{"formula": "ZnMgSe2(11-20) surface", "sg": "P3m1", "case": "8.2 Å film", "xc": "PBE", "electron affinity (EA) [eV]": 3.57}
{"formula": "AlSc3N4(11-20) surface", "sg": "R-3m", "case": "6.2 Å film", "xc": "optB88-vdW", "electron affinity (EA) [eV]": 2.82}